First-principles data

Calculations on a neutral vacant S site (site 3 of 6) in trigonal HfZrPtS6 [P3m1] (pure-element reservoirs, 36-atom supercell) with rVV10 (remark: doubtful: the cell isn't fully relaxed) yield an E_form of 3.9 eV.
Calculations on a neutral Ba-on-In antisite (4-fold site) in BaAuIn3 [I4mm] (25-atom cell) with r2SCAN+D4 yield an average DOS within approximately ±0.4 eV of the Fermi level of 0.383 states/eV per atom.
Calculations on N incorporated on the O sublattice (site 3 of 3) in monoclinic Ag9Ge2O8I [C2/m] (1-in-16 replacement) with DFT-HSE06 yield an average DOS within approximately ±0.4 eV of the Fermi level of 0.117 states/eV per atom.
With DFT-r2SCAN, we obtain for the (010) surface of Zr3Zn4In2 [C2/m] (8.8 Å film) a work function of 4.4 eV.